Computed values

- monoclinic Sn2InTlTi2 (Pm): PET-OMat-S (machine-learned potential) mean atomic volume 21.6 A^3/atom
- orthorhombic Ga2Zn2Ag7 (Imm2): DFT (PBEsol) mean atomic volume 16.2 A^3/atom
- Mg4Si3GeP2As6 (P1): hybrid DFT (HSE06) mean atomic volume 22.9 A^3/atom
- CaNi3Cu2 (Cmmm): PET-OMat-S (machine-learned potential) mean atomic volume 14.1 A^3/atom